First-principles data

Calculations on CsRbK<sub>2</sub>Au<sub>2</sub>Bi<sub>2</sub> (Pm, monoclinic) with MACE-MPA-0+D3(BJ) (machine-learned potential) yield a volume of 37.4 Å³ per atom.